Crystal & Symmetry & Theory & Surface energy [J/m^2] \\
\hline
Nd$_3$CuSiS$_7$(10$\bar{1}$0) slab & #173 & r²SCAN & 0.69 \\
Be$_3$ZnSe$_4$ (230) surface & Pmn2$_1$ & r²SCAN & 0.45 \\